Simulation summary

crystal; case; functional; remark; minimum O-Hf distance between adsorbate O and surface Hf [Å]; minimum C-O distance between adsorbate C and surface O [Å]; largest change in carbon-oxygen bond length on adsorption [Å]; largest change in cobalt-carbon bond length on adsorption [Å]; largest change in nitrogen-oxygen bond length on adsorption [Å]
Co(CO)3(NO) adsorbed on hydroxylated monoclinic HfO2(-111), with 2.3 terminal OH and 2.3 bridging OH per nm²; coverage 0.76 per nm², intact; r2SCAN+rVV10; a bond of the surface opens; 2.26; 1.32; 0.132; 0.121; 0.048